Calculated properties

[PBEsol] perovskite cell of 8 CaTiO3 units with co-substitution of 1 Ca by Na and 1 Ti by Ta, P1, one SQS, σ_ij = 0, pseudocubic frame with a ≤ b ≤ c (remark: the same calculation in PBEsol on the r2SCAN+rVV10 structure missed its lab check): ε_∞,aa = 6.02, bb component of the electronic dielectric tensor = 5.99, high-frequency dielectric constant along c = 5.90
[LDA] rutile TiO2 with 1 C for Ti in 16 formula units, stress-free, space group Cm, the ideal rutile cell's axes a ≤ b (remark: the same calculation in PBEsol on the r2SCAN+rVV10 structure missed its lab check): ε_∞,aa = 6.70, bb component of the electronic dielectric tensor = 6.76, high-frequency dielectric constant along c = 7.90
[PBEsol] perovskite-type SrTiO3 co-doped on the Ti sublattice with 1 In and 1 Nb per 8 formula units, lowest-energy configuration found, zero stress, space group P1, pseudocubic axes with a ≤ b ≤ c (remark: the same calculation in PBEsol on the r2SCAN+rVV10 structure missed its lab check): ε_∞,aa = 5.68, bb component of the electronic dielectric tensor = 5.67, high-frequency dielectric constant along c = 5.50
[PBEsol] RP Ca4Zr3O10, (001) film at +2% biaxial strain, space group Pc, the ideal Ruddlesden-Popper cell's axes a ≤ b (remark: the same calculation in PBEsol on the r2SCAN+rVV10 structure missed its lab check; the Ruddlesden-Popper cell can't hold tilts that may lower it): ε_∞,aa = 4.45, bb component of the electronic dielectric tensor = 4.45, high-frequency dielectric constant along c = 4.33
[PBEsol] perovskite cell of 8 BaTiO3 units with co-substitution of 1 Ba by Nd and 1 Ti by Al, single quasirandom supercell, fully relaxed at zero pressure, R3m phase, pseudocubic lattice parameters a ≤ b ≤ c (remark: the same calculation in PBEsol on the r2SCAN+rVV10 structure missed its lab check): ε_∞,aa = 6.00, bb component of the electronic dielectric tensor = 6.00, high-frequency dielectric constant along c = 6.00
[LDA] TiO2 in the rutile structure with Dy on 1 of the Ti sites and F on 1 of the O sites in 16 formula units, lowest in energy of the arrangements tried, relaxed to σ_ij = 0, Cm space group, indexed on the ideal rutile cell with a ≤ b (remark: the same calculation in PBEsol on the r2SCAN+rVV10 structure missed its lab check; the rutile cell can't hold a distortion that may lower it): ε_∞,aa = 6.87, bb component of the electronic dielectric tensor = 6.83, high-frequency dielectric constant along c = 8.03
[PBEsol] TiO2 in the rutile structure with Ti partially replaced by Zn and Ta (2 and 4, respectively, in 12 formula units), lowest arrangement found, stress-free, space group Cmmm, the ideal rutile cell's axes a ≤ b (remark: the same calculation in PBEsol on the r2SCAN+rVV10 structure missed its lab check): ε_∞,aa = 6.44, bb component of the electronic dielectric tensor = 6.44, high-frequency dielectric constant along c = 6.92
[LDA] superlattice of alternating (111) layers of rock-salt MgO and CaO, cation planes per layer: 2/2, stress: 0, space group: R-3m, axes: pseudocubic, a ≤ b ≤ c (remark: the same calculation in PBEsol on the r2SCAN+rVV10 structure missed its lab check): ε_∞,aa = 3.64, bb component of the electronic dielectric tensor = 3.64, high-frequency dielectric constant along c = 3.64
[PBEsol on r²SCAN+rVV10 geometries] Na-doped KTaO3 perovskite (1 Na replacing K per 8 f.u.), stress-free, space group Pm-3m, pseudocubic axes a ≤ b ≤ c (remark: this method missed its lab check): ε_∞,aa = 5.43, bb component of the electronic dielectric tensor = 5.43, high-frequency dielectric constant along c = 5.43
[PBEsol] (001) SrTiO3/LaScO3 perovskite SL, 1:1 layering, zero stress, Pc, pc axes labelled a ≤ b (remark: the same calculation in PBEsol on the r2SCAN+rVV10 structure missed its lab check): ε_∞,aa = 5.34, bb component of the electronic dielectric tensor = 5.34, high-frequency dielectric constant along c = 5.36
[PBEsol] vacancy-containing SrZrO3 perovskite (1 Sr-site and 1 O-site vacancy in 8 formula units), lowest in energy of the configurations tested, no applied stress, space group Pm, referred to pseudocubic axes a ≤ b ≤ c (remark: the same calculation in PBEsol on the r2SCAN+rVV10 structure missed its lab check): ε_∞,aa = 4.53, bb component of the electronic dielectric tensor = 4.57, high-frequency dielectric constant along c = 4.40
[LDA] Ruddlesden-Popper Sr4Ti3O10 with 4 Sr replaced by Ba per 2 formula units, lowest-energy arrangement found, stress-free, space group I4/mmm, axes of the ideal Ruddlesden-Popper cell with a ≤ b (remark: the same calculation in PBEsol on the r2SCAN+rVV10 structure missed its lab check): ε_∞,aa = 5.95, bb component of the electronic dielectric tensor = 5.95, high-frequency dielectric constant along c = 5.66
[PBEsol on r²SCAN+rVV10 geometries] perovskite-type SrZrO3 co-doped on the Zr sublattice with 1 Mg and 1 W per 8 formula units, lowest-energy configuration found, zero stress, space group P-1, pseudocubic axes with a ≤ b ≤ c (remark: this method missed its lab check): ε_∞,aa = 4.68, bb component of the electronic dielectric tensor = 4.70, high-frequency dielectric constant along c = 4.67
[LDA] rock-salt BaO with 1 Mg for Ba in 16 formula units, stress-free, space group R3m, pseudocubic axes a ≤ b ≤ c (remark: the same calculation in PBEsol on the r2SCAN+rVV10 structure missed its lab check): ε_∞,aa = 4.29, bb component of the electronic dielectric tensor = 4.29, high-frequency dielectric constant along c = 4.29
[PBEsol] perovskite SrZrO3 with 1 La for Sr and 1 Li for Sr in 8 formula units, lowest arrangement found, stress-free, space group Pm, pseudocubic axes a ≤ b ≤ c (remark: the same calculation in PBEsol on the r2SCAN+rVV10 structure missed its lab check): ε_∞,aa = 4.71, bb component of the electronic dielectric tensor = 4.67, high-frequency dielectric constant along c = 4.67
[PBEsol on r²SCAN+rVV10 geometries] coherent rutile TiO2/SnO2 multilayer with periodic (100) stacking, alternating 7 and 1 cation planes, zero stress, space group P2/m, ideal rutile axes (remark: this method missed its lab check; the rutile cell can't hold a distortion that may lower it): ε_∞,aa = 6.80, bb component of the electronic dielectric tensor = 6.96, high-frequency dielectric constant along c = 8.25
[PBEsol] perovskite-type CaTiO3 co-doped on the Ti sublattice with 1 Mg and 1 W per 8 formula units, lowest-energy configuration found, zero stress, space group P1, pseudocubic axes with a ≤ b ≤ c (remark: the same calculation in PBEsol on the r2SCAN+rVV10 structure missed its lab check): ε_∞,aa = 5.72, bb component of the electronic dielectric tensor = 5.77, high-frequency dielectric constant along c = 5.68
[PBEsol on r²SCAN+rVV10 geometries] Be-doped rock-salt CaO (8 Be replacing Ca in 16 formula units), P1, one SQS, σ_ij = 0, pseudocubic frame with a ≤ b ≤ c (remark: this method missed its lab check; the rock-salt cell is probably only metastable; the rock-salt cell is partly reconstructed): ε_∞,aa = 3.28, bb component of the electronic dielectric tensor = 3.32, high-frequency dielectric constant along c = 3.32
[PBEsol] perovskite SrTiO3 with 4 Ca for Sr in 8 formula units, one quasi-random cell, (111) film at +2% biaxial strain, space group P1, pseudocubic axes a ≤ b ≤ c (remark: the same calculation in PBEsol on the r2SCAN+rVV10 structure missed its lab check): ε_∞,aa = 5.95, bb component of the electronic dielectric tensor = 5.76, high-frequency dielectric constant along c = 5.39
[PBEsol] perovskite BaTiO3 with 2 In for Ti and 1 O vacancy in 8 formula units, lowest arrangement found, stress-free, space group P1, pseudocubic axes a ≤ b ≤ c (remark: the same calculation in PBEsol on the r2SCAN+rVV10 structure missed its lab check): ε_∞,aa = 5.34, bb component of the electronic dielectric tensor = 5.35, high-frequency dielectric constant along c = 5.18
[PBEsol on r²SCAN+rVV10 geometries] anatase-type TiO2 with Ti-site co-doping by 2 La and 1 W per 16 formula units, most favorable arrangement found, P1 symmetry, no external stress, a ≤ b in the ideal anatase frame (remark: this method missed its lab check): ε_∞,aa = 6.17, bb component of the electronic dielectric tensor = 6.01, high-frequency dielectric constant along c = 5.57
[PBEsol] perovskite-type CaTiO3 co-doped on the Ca sublattice with 1 La and 1 Na per 8 formula units, lowest in energy of the configurations tested, no applied stress, space group Pm, referred to pseudocubic axes a ≤ b ≤ c (remark: the same calculation in PBEsol on the r2SCAN+rVV10 structure missed its lab check): ε_∞,aa = 6.25, bb component of the electronic dielectric tensor = 6.12, high-frequency dielectric constant along c = 6.08
[LDA] Mg-substituted BaTiO3 perovskite (1 Mg replacing Ti, 1 O vacancy, 8-f.u. cell), minimum-energy configuration among those sampled, fully optimized, Cm symmetry, a ≤ b ≤ c in pseudocubic notation (remark: the same calculation in PBEsol on the r2SCAN+rVV10 structure missed its lab check): ε_∞,aa = 5.91, bb component of the electronic dielectric tensor = 5.91, high-frequency dielectric constant along c = 5.69
[PBEsol] (111) CaTiO3/CaZrO3 perovskite SL, 2/2 layers, relaxed at zero stress, Pc, referred to pseudocubic axes, a ≤ b ≤ c (remark: the same calculation in PBEsol on the r2SCAN+rVV10 structure missed its lab check): ε_∞,aa = 5.36, bb component of the electronic dielectric tensor = 5.41, high-frequency dielectric constant along c = 5.41
[PBEsol] rock-salt-structured MgO with 2 Hf-for-Mg substitutions and 2 Mg vacancies among 16 formula units, lowest-energy configuration found, zero stress, space group C2/m, pseudocubic axes with a ≤ b ≤ c (remark: the same calculation in PBEsol on the r2SCAN+rVV10 structure missed its lab check): ε_∞,aa = 3.47, bb component of the electronic dielectric tensor = 3.45, high-frequency dielectric constant along c = 3.45